{"formula": "LiOsO₃(112̄0) surface", "sg": "R3̄c, no. 167", "case": "t_film = 5.1 Å", "xc": "MACE-MPA-0 (machine-learned potential)", "surface energy γ [J m⁻²]": 1.18}
{"formula": "ordered Sn₀.₅Ge₀.₅O₂(010) surface", "sg": "Pmn2₁, no. 31", "case": "t_film = 9.3 Å", "xc": "PBE+D3(BJ)", "remark": "doubtful: it includes the strain energy of another functional's geometry", "surface energy γ [J m⁻²]": 1.25}